Simulation summary

amorphous SiO₂ with 4.1 OH/nm², reaction O-H* + HfCpCl3 → O-HfCl3* + CpH (HfCpCl3 = trichloro(cyclopentadienyl)hafnium), simulation cell cross-section 1.45 nm²
functional: ωB97M-V//r²SCAN+rVV10
remark: r2SCAN+rVV10 missed its lab check on barriers; one patch of a glass that a learned potential made; the reference surface relaxed to a lower form; the slab has a lower form
saddle-point energy relative to the isolated reactants: 0.12 eV